am-SiO2 with a surface OH concentration of 4.1 per nm², N atom (in C12H34N4Zr; bonded to H, 2 C and Zr; donating an H bond to O) of reacted Zr(NEtMe)4 (turned into C12H34N4Zr (with H2 from the slab, on O)), adsorbed at an areal density of 0.69/nm² by r2SCAN ΔSCF on r2SCAN+rVV10 geometries (remark: its lab check passed, but had no case like this; one small patch, and a learned potential made the glass; the surface is metastable, as it has a lower form; other products may be lower) → core-level N 1s binding energy (from the vacuum level of the adsorbate-free surface, calibrated to one measured line) 405.12 eV
H-terminated Si(100)-(2×1) (one H per dimer atom), N atom (in FN; bonded to F, and to 2 Si of the surface) of reacted NF3 (split into FN (on Si) and 2 × F (on Si)), adsorbed at an areal density of 0.85/nm² by r2SCAN ΔSCF on r2SCAN+rVV10 geometries (remark: other products may be lower; less sure, as electrons probably drifted into a level that the hole pulls down) → core-level N 1s binding energy (from the vacuum level of the adsorbate-free surface, calibrated to one measured line) 403.74 eV
Ru(0001) surface with a monolayer of hydrogen adsorbed at fcc hollow sites, N atom (in C6H18N3Sn; bonded to 2 C and Sn; one of 2 alike) of reacted Sn(NMe2)4 (split into C6H18N3Sn (on Ru) and C2H7N (with H from the slab, with no bond to the surface)), adsorbed at an areal density of 0.99/nm² by r2SCAN ΔSCF on r2SCAN+rVV10 geometries (remark: its lab check passed, but had no case like this; other products may be lower; a charge-transfer final state, so the main line may lie higher) → core-level N 1s binding energy (from the Fermi level, calibrated to one measured line) 397.36 eV
bare TiN(100), surface N atom (bonded to 5 Ti, and to Mo of the adsorbate; 0.1 Å below the adsorbate-free surface's top heavy atom) beside intact adsorbed MoO2Cl2, coverage 0.86 per nm² by r2SCAN ΔSCF on r2SCAN+rVV10 geometries (remark: its lab check passed, but had no case like this) → core-level N 1s binding energy (from the Fermi level, calibrated to one measured line) 397.86 eV, core-level N 1s binding-energy shift (relative to the substrate's own line) 0.64 eV, initial-state part of the N 1s shift (relative to the substrate's own line) 0.65 eV, final-state (screening) part of the N 1s shift (relative to the substrate's own line) -0.01 eV
monoclinic ZrO2(010) between TiN(001) electrodes with 5.5 more O per nm², N atom (bonded to 5 Ti at 2.07 to 2.13 Å; 2.2 Å into the electrode from the electrode's outer plane) in a stack by PBEsol ΔSCF on r2SCAN geometries (remark: atoms' shifts narrowly missed their lab check; one small model of the interface) → core-level N 1s binding energy (from the Fermi level, calibrated to one measured line) 397.05 eV, core-level N 1s binding-energy shift (relative to the mean line inside the electrode) -0.35 eV, initial-state part of the N 1s shift (relative to the mean line inside the electrode) -0.27 eV, final-state (screening) part of the N 1s shift (relative to the mean line inside the electrode) -0.08 eV
clean monoclinic HfO2(-111) surface, N atom (bonded to 2 C and Si, and to Hf of the surface; one of 2 alike) of intact adsorbed SiMe2(NMe2)2, adsorbed at an areal density of 0.76/nm² by r2SCAN ΔSCF on r2SCAN+rVV10 geometries (remark: its lab check passed, but had no case like this; at best metastable, as a reacted form is lower) → core-level N 1s binding energy (from the vacuum level of the adsorbate-free surface, calibrated to one measured line) 404.53 eV
gaseous tetrakis(ethylmethylamido)tin (Sn(NEtMe)4), N atom (bonded to 2 C and Sn; one of 4 alike), single molecule in vacuum by r2SCAN ΔSCF on r2SCAN+rVV10 geometries → core-level N 1s binding energy (from the vacuum level, calibrated to one measured line) 403.12 eV, core-level N 1s binding-energy shift (relative to N bonded to 3 H in gaseous NH3) -2.40 eV, initial-state part of the N 1s shift (relative to N bonded to 3 H in gaseous NH3) -0.01 eV, final-state (screening) part of the N 1s shift (relative to N bonded to 3 H in gaseous NH3) -2.39 eV
amorphous Si3N4 surface with 4.3 NH2 and 4.3 NH groups per nm², surface N atom (bonded to 3 Si, and to Zr of the adsorbate; 1.5 Å below the adsorbate-free surface's top heavy atom) beside intact adsorbed ZrCl4, adsorbed at an areal density of 0.86/nm² by PBEsol ΔSCF on r2SCAN+rVV10 geometries (remark: its lab check passed, but had no case like this; one small patch, and a learned potential made the glass; the surface is metastable, as it has a lower form) → core-level N 1s binding energy (from the vacuum level of the adsorbate-free surface, calibrated to one measured line) 402.06 eV, core-level N 1s binding-energy shift (relative to the substrate's own line) 0.90 eV
OH-terminated anatase TiO2(001) (4.7 terminal OH nm⁻²), N atom (in C8H25HfN4; bonded to 2 C and Hf, and to Ti of the surface) of reacted Hf(NMe2)4 (turned into C8H25HfN4 (with H from the slab, on O and Ti)), adsorbed at an areal density of 0.78/nm² by HSE06 ΔSCF on r2SCAN+rVV10 geometries (remark: its lab check passed, but had no case like this; the real surface's full reconstruction is left out; other products may be lower) → core-level N 1s binding energy (from the vacuum level of the adsorbate-free surface, calibrated to one measured line) 403.30 eV
bare W(110), N atom (bonded to 4 W of the surface) of adsorbed atomic N, coverage 0.88 per nm² by RPBE ΔSCF on r2SCAN+rVV10 geometries (remark: its lab check passed, but had no case like this) → core-level N 1s binding energy (from the Fermi level, calibrated to one measured line) 396.78 eV
AlN(10-10) (clean surface), N atom (in C2H6N; bonded to 2 C, and to Al of the surface) of reacted SiMe2(NMe2)2 (split into C4H12NSi (on Al and N) and C2H6N (on Al)), adsorbed at an areal density of 1.08/nm² by HSE06 ΔSCF on r2SCAN+rVV10 geometries (remark: its lab check passed, but had no case like this; other products may be lower) → core-level N 1s binding energy (from the vacuum level of the adsorbate-free surface, calibrated to one measured line) 402.41 eV, core-level N 1s binding-energy shift (relative to the substrate's own line) 1.29 eV
GaN(0001), with NH2 on three in four of the top Ga atoms and NH3 on the rest, surface N atom (bonded to 4 Ga; 2.6 Å below the surface's top heavy atom; one of 12 alike) by r2SCAN ΔSCF on r2SCAN+rVV10 geometries (remark: its lab check passed, but had no case like this; the slab has an unscreened polarization field) → core-level N 1s binding energy (from the vacuum level, calibrated to one measured line) 400.93 eV, final-state (screening) part of the N 1s shift (relative to the substrate's own line) 0.11 eV
hydroxylated (-111) face of monoclinic-phase ZrO2 bearing 4.5 bridging OH groups per square nanometer, N atom (in C9H24N3Zr; bonded to 2 C and Zr, and to Zr of the surface; one of 2 alike) of the adsorbed product of the step O-H* + Zr(NEtMe)4 → O-Zr(NEtMe)3* + HNEtMe, adsorbed at an areal density of 0.75/nm² by PBEsol ΔSCF on r2SCAN+rVV10 geometries (remark: its lab check passed, but had no case like this; the product may have lower forms) → core-level N 1s binding energy (from the vacuum level of the adsorbate-free surface, calibrated to one measured line) 402.64 eV
uncovered (111) face of rhodium, N atom (in C6H18N3Sn; bonded to 2 C and Sn, and to Rh of the surface; one of 2 alike) of reacted Sn(NMe2)4 (split into C6H18N3Sn (on Rh) and C2H6N (on Rh)), adsorbed at an areal density of 1.01/nm² by PBEsol ΔSCF on r2SCAN+rVV10 geometries (remark: its lab check passed, but had no case like this; other products may be lower) → core-level N 1s binding energy (from the Fermi level, calibrated to one measured line) 398.51 eV
amorphous HfO2 and amorphous SiO2 between TiN(001) electrodes with 1.7 more O per nm², N atom (bonded to 5 Ti at 2.06 to 2.15 Å; 2.4 Å from the defect's centre; in the electrode's outer plane against the amorphous HfO2) at Al on Hf's site (2.4 Å into the amorphous HfO2 from the electrode's outer plane) in a stack by LAK ΔSCF on r2SCAN geometries (remark: atoms' shifts narrowly missed their lab check; one small model of the interface; includes a wider rearrangement of the stack) → core-level N 1s binding energy (from the Fermi level, calibrated to one measured line) 396.65 eV, core-level N 1s binding-energy shift (relative to the mean line inside the electrode without the defect) -0.47 eV
NiAl(110) (clean surface), N atom (in C6H18N3Si; bonded to 2 C and Si, and to Al of the surface; one of 2 alike) of reacted SiH(NMe2)3 (split into C6H18N3Si (on Al and Ni) and H (on Ni)), adsorbed at an areal density of 1.08/nm² by r2SCAN ΔSCF on r2SCAN+rVV10 geometries (remark: its lab check passed, but had no case like this; other products may be lower; the hole is probably overscreened in this small cell) → core-level N 1s binding energy (from the Fermi level, calibrated to one measured line) 399.30 eV
amorphous InGaZnO4 with 6.9 OH per nm², N atom (in C10H31N5Ta; bonded to H, 2 C and Ta; donating an H bond to O) of reacted Ta(NMe2)5 (turned into C10H31N5Ta (with H from the slab, on Ga and O)), coverage 0.86 per nm² by PBEsol ΔSCF on r2SCAN+rVV10 geometries (remark: its lab check passed, but had no case like this; one small patch, and a learned potential made the glass; the surface is metastable, as it has a lower form; other products may be lower) → core-level N 1s binding energy (from the vacuum level of the adsorbate-free surface, calibrated to one measured line) 403.90 eV
gaseous acetonitrile (MeCN), N atom (bonded to C), single molecule in vacuum by r2SCAN ΔSCF on r2SCAN+rVV10 geometries → core-level N 1s binding energy (from the vacuum level, calibrated to one measured line) 405.28 eV, core-level N 1s binding-energy shift (relative to N bonded to 3 H in gaseous NH3) -0.24 eV, initial-state part of the N 1s shift (relative to N bonded to 3 H in gaseous NH3) 0.45 eV, final-state (screening) part of the N 1s shift (relative to N bonded to 3 H in gaseous NH3) -0.69 eV
amorphous Al2O3 between TiN(001) electrodes with 5.2 more O per nm², mean line of the regular N atoms inside the electrode in a stack by r2SCAN ΔSCF (remark: one small model of the interface; the stack has a lower, rebuilt form) → core-level N 1s binding energy (from the Fermi level, calibrated to one measured line) 397.29 eV
amorphous Si2N2O with 1.7 NH2, 3.4 OH and 3.4 NH per nm², surface N atom (bonded to 2 H and Si; level with the surface's top heavy atom; one of 2 alike) by PBEsol ΔSCF on r2SCAN+rVV10 geometries (remark: its lab check passed, but had no case like this; one small patch, and a learned potential made the glass; the surface is metastable, as it has a lower form) → core-level N 1s binding energy (from the vacuum level, calibrated to one measured line) 403.88 eV, core-level N 1s binding-energy shift (relative to the substrate's own line) 1.59 eV
monoclinic HfO2(010) sandwiched between TiN(001) electrodes, N atom (bonded to 6 Ti at 2.10 to 2.12 Å; 4.2 Å into the electrode from the electrode's outer plane) in a stack by PBEsol ΔSCF on r2SCAN geometries (remark: atoms' shifts narrowly missed their lab check; one small model of the interface; the stack has a lower, rebuilt form) → core-level N 1s binding energy (from the Fermi level, calibrated to one measured line) 397.27 eV, core-level N 1s binding-energy shift (relative to the mean line inside the electrode) 0.01 eV, initial-state part of the N 1s shift (relative to the mean line inside the electrode) 0.01 eV, final-state (screening) part of the N 1s shift (relative to the mean line inside the electrode) 0.00 eV
Mo(110), with half a layer of O in threefold hollows (2×1), N atom (bonded to 5 Mo of the surface) of reacted NF3 (split into N (on Mo) and 3 × F (on Mo)), coverage 0.89 per nm² by RPBE ΔSCF on r2SCAN+rVV10 geometries (remark: its lab check passed, but had no case like this; other products may be lower) → core-level N 1s binding energy (from the Fermi level, calibrated to one measured line) 397.43 eV
nitrided Si(001)/SiO2 stack, N atom (bonded to 3 Si at 1.71 to 1.83 Å; 3.4 Å from the defect's centre; 0.4 Å into the amorphous SiO2 from the interface) at a Si dangling bond (backed by three Si) (charge -1; 1.0 Å into the Si from the interface) in a stack by r2SCAN ΔSCF on HSE06 geometries (remark: atoms' shifts narrowly missed their lab check; one small model of the interface) → core-level N 1s binding energy (from the valence band maximum of Si, calibrated to one measured line) 397.11 eV